[PBEsol on HSE06 geometries] 4H-SiC (space group P63mc), interstitial Fe, 4H polytype, charge -1, spin 1/2, about C1 symmetry, nucleus: Si with 4 C at 1.78 to 1.90 Å, 3.8 Å from the atom with the most spin: site spin magnetisation (Voronoi-cell integration) = 0.005 electrons
[PBEsol on HSE06 geometries] Si, defect pair of a substitutional C dopant and the H interstitial, charge 0, spin 1/2, about C3v symmetry, nucleus: Si with 1 H at 2.14 Å and 3 Si at 2.31 Å, with the most spin: site spin magnetisation (Voronoi-cell integration) = 0.334 electrons
[r2SCAN on HSE06 geometries] ZnGaInO4 (space group P2/m, #10), defect pair of substitutional Al on the Ga site and substitutional N on the O site, Ga and Zn ordered in rows, charge +2, spin 1/2, on the O site with 2 Ga and 2 Zn at a mean 1.99 Å, about Cs symmetry, nucleus: Al with 4 O at 1.76 to 2.04 Å and 1 N at 1.85 Å, part of the defect, 1.85 Å from the atom with the most spin: site spin magnetisation (Voronoi-cell integration) = 0.000 electrons
[HSE06] β-Si3N4 (space group P63/m), interstitial Ti, charge +1, spin 3/2, about S6 symmetry, nucleus: Si with 4 N at 1.72 to 1.76 Å, 3.47 Å from the atom with the most spin, mean of 6 alike: site spin magnetisation (Voronoi-cell integration) = 0.008 electrons, atomic s spin population ρs (PAW sphere) = 0.002 electrons, site-projected net spin of p character (PAW sphere) = 0.002 electrons, d-projected spin magnetization within the atom's PAW sphere = 0.001 electrons
[r2SCAN on HSE06 geometries] MgO, substitutional C on the O site, charge +3, spin 1/2, about Cs symmetry, nucleus: C with 2 O at 1.43 Å and 4 Mg at 1.97 to 2.40 Å, part of the defect and with the most spin (remark: this charge is never the stable one): site spin magnetisation (Voronoi-cell integration) = 0.620 electrons
[HSE06] ordered Hf0.5Zr0.5O2 (space group Pc, #7), defect pair of substitutional C on the O site and the H interstitial, polar orthorhombic phase, Hf and Zr in alternate (001) planes, charge 0, spin 1/2, on the O site with 2 Hf and 1 Zr at a mean 2.11 Å, about C1 symmetry, nucleus: Hf with 6 O at 2.07 to 2.23 Å, 1 C at 2.15 Å and 1 H at 2.54 Å, 2.15 Å from the atom with the most spin (remark: this charge is never the stable one): site spin magnetisation (Voronoi-cell integration) = 0.004 electrons, atomic s spin population ρs (PAW sphere) = -0.001 electrons, d-projected spin magnetization within the atom's PAW sphere = -0.001 electrons
[r2SCAN on HSE06 geometries] GaAs, defect pair of an As vacancy and the H interstitial, charge +1, spin 1/2, about Cs symmetry, nucleus: Ga with 1 H at 1.60 Å and 3 As at 2.45 to 2.46 Å, 3.94 Å from the atom with the most spin (remark: this charge is never the stable one): site spin magnetisation (Voronoi-cell integration) = 0.028 electrons
[HSE06] zinc blende Si0.5Ge0.5, Cu interstitial, an ordered alloy, charge 0, spin 1/2, about Td symmetry, nucleus: Si with 4 Ge at 2.40 Å, 9.9 Å from the atom with the most spin, mean of 12 alike (remark: probably depends on the cell's size): site spin magnetisation (Voronoi-cell integration) = 0.006 electrons, site-projected net spin of p character (PAW sphere) = 0.001 electrons
[r2SCAN on HSE06 geometries] GaN, substitutional P on the N site, charge +1, spin 1/2, about C1 symmetry, nucleus: P with 4 Ga at 2.23 to 2.29 Å, part of the defect and with the most spin: site spin magnetisation (Voronoi-cell integration) = 0.239 electrons
[r2SCAN on HSE06 geometries] sinoite (Si2N2O), defect pair of substitutional B on the Si site and the H interstitial, charge +1, spin 1/2, about C1 symmetry, nucleus: Si with 1 O at 1.61 Å and 3 N at 1.69 to 1.80 Å, 1.8 Å from the atom with the most spin: site spin magnetisation (Voronoi-cell integration) = -0.005 electrons
[PBEsol on HSE06 geometries] Ge, Ge interstitial, at the measured lattice, charge +1, spin 1/2, about Cs symmetry, nucleus: Ge with 4 Ge at 2.44 to 2.45 Å, 5.68 Å from the atom with the most spin, mean of 2 alike (remark: this charge is never the stable one): site spin magnetisation (Voronoi-cell integration) = 0.021 electrons
[HSE06] alpha-quartz SiO2 (space group P3_221, #154), substitutional B on the Si site, charge +1, spin 1, about C2 symmetry, nucleus: Si with 4 O at 1.60 to 1.63 Å, 3.87 Å from the atom with the most spin, mean of 2 alike (remark: a lower, rearranged state exists; HSE06, which gave the structure, may spread the hole too far): site spin magnetisation (Voronoi-cell integration) = 0.000 electrons, site-projected net spin of p character (PAW sphere) = -0.001 electrons